GaB5N6 (P-62m) by HSE06 → calculated band gap 4.76 eV